First-principles data

Task: estimate the HSE06 hybrid DFT result for a $\mathrm{Ga_{Al}}$ (q = 0) center (next to 2 As and 2 P) in ordered Ga$_{0.2}$Al$_{0.8}$P$_{0.4}$As$_{0.6}$ (I-4m2, #119) (50-atom cell).
Answer: average outward relaxation of the first-neighbor shell around the defect 0.003 angstrom and maximum host-atom displacement Δr$_{max}$ 0.006 angstrom

Q: What does r2SCAN+rVV10 give for Zr$_{2}$Hf$_{3}$C$_{4}$N (R-3m, #166)?
A: The DOS within ~0.4 eV of E$_{F}$ is 0.158 states/eV per atom.